First-principles data

Formula	Space group	Case	Method	Work function [eV]
Cu13Si2	P-1, No. 2	(113) surface plane	r2SCAN+rVV10	4.96